Simulation summary

Re_6 cluster on the clean m-HfO2(-111) surface, most stable structure located, not reacted with the substrate / rev-vdW-DF2 (remark: the same calculation in r2SCAN+rVV10 missed its lab check; rests on an intact structure that is metastable against reacting with the surface) / average adatom–adatom binding energy per atom of the cluster, isolated-adatom reference (positive = attractive) 3.24 eV / ΔE for detaching one adatom to infinite separation on the surface 3.66 eV / E_frag (4 + 2 atoms, fragments adsorbed) 4.93 eV / E_frag (3 + 3 atoms, fragments adsorbed) 5.00 eV
a 4-atom Bi cluster on bare NiAl(110), lowest form found, unreacted with the surface / r2SCAN+rVV10 (remark: this method missed its lab check) / average adatom–adatom binding energy per atom of the cluster, isolated-adatom reference (positive = attractive) 0.17 eV / ΔE for detaching one adatom to infinite separation on the surface 0.35 eV / binding energy per atom relative to free atoms (positive = bound) 3.52 eV / E_frag (2 + 2 atoms, fragments adsorbed) 0.26 eV
a 2-atom Ni cluster on bare rutile TiO2(110), lowest form found, unreacted with the surface / r2SCAN+rVV10 (remark: this method missed its lab check; depends on the slab's thickness) / average adatom–adatom binding energy per atom of the cluster, isolated-adatom reference (positive = attractive) 0.33 eV / ΔE for detaching one adatom to infinite separation on the surface 0.67 eV / energy per metal atom referenced to the bulk phase of the metal 1.87 eV / binding energy per atom relative to free atoms (positive = bound) 2.98 eV
tantalum cluster (n = 5) on a bare ZrN(100) substrate, most stable structure located, not reacted with the substrate / RPBE (remark: the same calculation in r2SCAN+rVV10 missed its lab check; the program warned about an electronic state) / average adatom–adatom binding energy per atom of the cluster, isolated-adatom reference (positive = attractive) 1.79 eV / ΔE for detaching one adatom to infinite separation on the surface 1.97 eV / energy per metal atom referenced to the bulk phase of the metal 1.70 eV / binding energy per atom relative to free atoms (positive = bound) 5.77 eV / E_frag (3 + 2 atoms, fragments adsorbed) 3.12 eV